Computed values

compound  method  remark  minimum energy thermochemically required for the reaction at 0 K [eV]
gas-phase EI fragmentation InH2F + e⁻ → [InH2]⁺ + F + 2e⁻  CCSD(T)//ωB97X-D3(BJ)  not checked against measurements  11.81